Calculated properties

chalcopyrite cadmium tin phosphide, molybdenum on the tin site, 1 of 8 replaced by DFT-r2SCAN => lattice parameter along the a axis 5.916 Å, lattice parameter c 11.53 Å, mean distance between the dopant and its 4 nearest neighbours 2.370 Å, ΔV_atom/V_atom -1.174 %
Cr₃Ir (#223) by DFT-r2SCAN => lattice parameter along the a axis 4.611 Å [measured: a = 4.678 Å (A15)]
tetragonal Nb₄N₃, magnesium on the niobium site (5-fold site), Mg doping level: 25% by DFT-r2SCAN => lattice parameter along the a axis 4.373 Å, lattice parameter c 8.589 Å, mean distance between the dopant and its 5 nearest neighbours 2.189 Å, ΔV_atom/V_atom -1.352 %
calcium hexafluoroplatinate (#148), aluminum on the platinum site, 1 of 4 replaced by DFT-r2SCAN => lattice parameter along the a axis 5.201 Å, lattice parameter c 14.64 Å, mean distance between the dopant and its 6 nearest neighbours 1.821 Å, ΔV_atom/V_atom -2.366 %
SrFe₂PAs (#107) by DFT-r2SCAN => lattice parameter along the a axis 3.843 Å, lattice parameter c 11.60 Å
RbTlIn₂I₄ (#10), mercury on the thallium site, 1 of 4 replaced by DFT-r2SCAN => lattice parameter along the a axis 8.741 Å, b 5.047 Å, lattice parameter c 8.588 Å, mean distance between the dopant and its 6 nearest neighbours 3.839 Å, ΔV_atom/V_atom -0.650 %
RaI₄ (#2), sulfur on the iodine site (site 2 of 4), 1 of 24 replaced by DFT-r2SCAN => lattice parameter along the a axis 6.031 Å, b 8.802 Å, lattice parameter c 9.320 Å, mean distance between the dopant and the closest atom 2.392 Å, ΔV_atom/V_atom -0.561 %
Cs₂PbTe₂ (#15), phosphorus on the tellurium site, 1 of 12 replaced by DFT-r2SCAN => lattice parameter along the a axis 11.38 Å, b 15.68 Å, lattice parameter c 7.804 Å, mean distance between the dopant and its 2 nearest neighbours 2.697 Å, ΔV_atom/V_atom -1.946 %
dizirconium silicide (#140), rhenium on the silicon site, Re doping level: 12.5% by DFT-r2SCAN => lattice parameter along the a axis 6.596 Å, lattice parameter c 5.390 Å, mean distance between the dopant and its 10 nearest neighbours 2.796 Å, ΔV_atom/V_atom 0.735 %
theta-Al2O3 (C2/m), Er substituting for Al (4-fold site), 1 in 24 by DFT-PBEsol => lattice parameter along the a axis 11.84 Å, b 2.940 Å, lattice parameter c 5.710 Å, mean distance between the dopant and its 4 nearest neighbours 2.038 Å, ΔV_atom/V_atom 2.164 %
LiGaSSe (Cc) by DFT-HSE06 => lattice parameter along the a axis 8.095 Å, b 8.098 Å, lattice parameter c 6.605 Å, theoretical density 3.596 g cm⁻³, avg. NN distance rNN 2.356 Å, average distance between Se and its 4 nearest neighbours 2.479 Å
pyrochlore lanthanum stannate, carbon on the oxygen site (next to 2 Sn), 1 of 28 replaced by DFT-HSE06 => lattice parameter along the a axis 10.74 Å, mean distance between the dopant and its 2 nearest neighbours 2.117 Å, ΔV_atom/V_atom 1.223 %